First-principles data

Formula	Space group	Method	Excess enthalpy over a mechanical mixture of Pnma ZrPtSi and Pnma ZrPtGe [meV atom⁻¹]
Zr4Pt4Si3Ge	Pm	r2SCAN	-2.788